Computed values

Calculations on Mn3CuZn4 (Cmmm) with PET-OMat-S (machine-learned potential) yield a bulk modulus of 91 GPa.